{"compound": "La2CoNiN", "space_group": "P4/mmm", "system": "neutral N vacancy, 30-atom cell, from the pure elements", "method": "DFT-r2SCAN", "E_f [eV]": 3.81}